Computed values

Crystal & Space group & Case & Functional & Result \\
\hline
Sb2Te3 & R-3m & +2% biaxial strain in the (0001) plane, other dimensions held & PET-MAD-S 1.6+D3(BJ) (machine-learned potential) & lowest optical phonon at the zone centre (negative if imaginary) 50.68 cm⁻¹ \\
orthorhombic ordered InAs$_{0.75}$Sb$_{0.25}$ & Amm2 & (001)-plane biaxial strain: -1.5% & DFT (PBEsol) & energy relative to the unstrained cell 2.990 meV/atom; mean in-plane stress, positive in tension -1.079 GPa \\